DFT results

a cubic MgO(100)/tetragonal HfSiO₄(110) stack was studied in r2SCAN+rVV10, where its interface separation energy equals 0.892 J/m², its d_min (film–substrate) equals 2.08 Å and its interfacial dipole energy equals -1.29 eV. Within r2SCAN+rVV10, I4/mmm Mn2Au(001) on Cmcm HfSi2(010) is found to have an interface separation energy of 3.32 J/m², a d_min (film–substrate) of 2.33 Å and a work function difference (Mn₂Au minus HfSi₂) of -1.51 eV. Within r2SCAN+rVV10, a CaFI/ZrSSe heterobilayer is found to have a binding energy E_b of 11.2 meV Å⁻², a d_interlayer of 3.66 Å and an interface dipole potential step of -0.104 eV. a cubic LaTe(100)/tetragonal Ba₂HfS₄(001) stack was studied in r2SCAN+rVV10 (remark: this method failed a lab check: work of separation), where its interface separation energy equals 0.523 J/m². Within HSE06 with r2SCAN's spin-orbit shift, Mg(OH)2 on MoS2 is found to have a calculated energy gap of MoS₂ of 2.07 eV and a calculated energy gap of Mg(OH)₂ of 4.69 eV. Within r2SCAN+rVV10, the In(101)–TaN-terminated ε-TaN-structured TaN(11−21) interface is found to have a work of interfacial separation per unit area of 1.78 J/m², an adhesion energy W_ad (capped at twice the metal's surface energy) of 1.03 J/m², an angle of contact of 0 degrees and a vertical distance across the interface of 2.29 Å. Ca₃Hg(111) (space group Pnma) was studied in r2SCAN, where its surface formation energy equals 0.6 J/m². Within r2SCAN+rVV10, a cubic KH(110)/hexagonal Mg₃BN₃(10-10) stack is found to have an interface separation energy of 0.904 J/m², a d_min (film–substrate) of 1.83 Å and an interfacial dipole energy of -1.49 eV. GaGeO₃ (space group P2₁/c) was studied in r2SCAN, where its magnetization M equals 0.0 μB per atom. Fm-3m RbBr(100) on P41212 TeO2(100) was studied in r2SCAN+rVV10 with HSE06 band edges, where its valence-band offset (RbBr minus TeO₂) equals 0.356 eV and its conduction-band offset (RbBr minus TeO₂) equals 1.59 eV. W on Si(111) was studied in r2SCAN with HSE06 band edges, where its n-SBH equals 0.542 eV and its p-SBH equals 0.577 eV. When W on Si is measured, the Schottky barrier for electrons is 0.67 eV (n-type) and the Schottky barrier for holes is 0.45 eV (p-type). Within r2SCAN+rVV10 with HSE06 band edges, Pm-3m RbCaF3(110) on Fd-3m Si(110) is found to have a valence-band offset (RbCaF₃ minus Si) of -5.79 eV and a conduction-band offset (RbCaF₃ minus Si) of 1.81 eV. a cubic ScB₁₂(110)/cubic MgO(100) stack was studied in r2SCAN+rVV10, where its d_min (film–substrate) equals 1.52 Å and its interfacial dipole energy equals 3.71 eV. Within r2SCAN+rVV10, a cubic ZrN(100)/cubic Au(111) stack, lattice match 2 is found to have an interface separation energy of 2.16 J/m², a d_min (film–substrate) of 2.81 Å and a work function difference (ZrN minus Au) of -3.05 eV. Within r2SCAN+rVV10, a tetragonal ZnSnP₂(100)/cubic NaCl(100) stack is found to have an interface separation energy of 0.212 J/m², a d_min (film–substrate) of 2.91 Å and an interfacial dipole energy of 0.0999 eV. Within PBEsol, the (210) surface of HfZrN2 (space group P4/mmm) is found to have a surface formation energy of 2.2 J/m². the cubic Cs₂PtCl₆(111)/hexagonal BN(0001) heterojunction was studied in r2SCAN+rVV10 with HSE06 band edges, where its valence-band offset (Cs₂PtCl₆ minus BN) equals -0.710 eV and its conduction-band offset (Cs₂PtCl₆ minus BN) equals -3.07 eV. a Zn₀.₃₁₂₅Cd₀.₁₂₅Mg₀.₅₆₂₅S₀.₄₃₇₅Se₀.₅₆₂₅/CdS₀.₇₅Se₀.₁₂₅Te₀.₁₂₅ heterostructure, pseudomorphic on InP(001) was studied in HSE06+SOC, where its conduction-band offset (CdS₀.₇₅Se₀.₁₂₅Te₀.₁₂₅ minus Zn₀.₃₁₂₅Cd₀.₁₂₅Mg₀.₅₆₂₅S₀.₄₃₇₅Se₀.₅₆₂₅) equals -0.882 eV, its valence-band offset (Zn₀.₃₁₂₅Cd₀.₁₂₅Mg₀.₅₆₂₅S₀.₄₃₇₅Se₀.₅₆₂₅ minus CdS₀.₇₅Se₀.₁₂₅Te₀.₁₂₅) equals -0.501 eV, its calculated energy gap of Zn₀.₃₁₂₅Cd₀.₁₂₅Mg₀.₅₆₂₅S₀.₄₃₇₅Se₀.₅₆₂₅ equals 2.92 eV and its calculated energy gap of CdS₀.₇₅Se₀.₁₂₅Te₀.₁₂₅ equals 1.54 eV. Within r2SCAN+rVV10, a monoclinic ZnSiO₃(100)/hexagonal WS₂(0001) stack is found to have an interface separation energy of 0.508 J/m², a d_min (film–substrate) of 2.43 Å and an interfacial dipole energy of 1.28 eV. a tetragonal TiAl₃(101)/orthorhombic BiTi₈O₇(010) stack was studied in r2SCAN+rVV10, where its interface separation energy equals 1.98 J/m², its d_min (film–substrate) equals 2.64 Å and its work function difference (TiAl₃ minus BiTi₈O₇) equals 1.34 eV. a NaTaO₃/La₀.₅Bi₀.₅AlO₃ heterostructure, pseudomorphic on Sr₀.₅Pb₀.₅GeO₃(001) was studied in a dielectric-dependent hybrid+SOC, where its valence-band offset (NaTaO₃ minus La₀.₅Bi₀.₅AlO₃) equals -0.543 eV, its calculated energy gap of NaTaO₃ equals 4.49 eV and its calculated energy gap of La₀.₅Bi₀.₅AlO₃ equals 4.26 eV. an orthorhombic Ca₃SiO(100)/cubic Ge(110) stack was studied in r2SCAN+rVV10, where its interface separation energy equals 1.80 J/m², its d_min (film–substrate) equals 2.27 Å and its interfacial dipole energy equals -2.32 eV. the cubic ScN(100)/cubic BaS(100) heterojunction was studied in r2SCAN+rVV10 with HSE06 band edges, where its valence-band offset (ScN minus BaS) equals 1.46 eV and its conduction-band offset (ScN minus BaS) equals -0.678 eV. Within r2SCAN+rVV10, a cubic CaF₂(111)/tetragonal La₂Pd₂O₅(100) stack is found to have an interface separation energy of 0.695 J/m², a d_min (film–substrate) of 2.25 Å and an interfacial dipole energy of -0.151 eV.